When a 4H-SiC sample with 10^20.2 aluminum impurity atoms per cubic centimeter, grown at an anion share of 0.8 and a temperature of 1800 °C is calculated with VASP (PBEsol) (remark: in holes, at the solubility limit), the log10 of the doping limit per cubic centimeter is 20.12.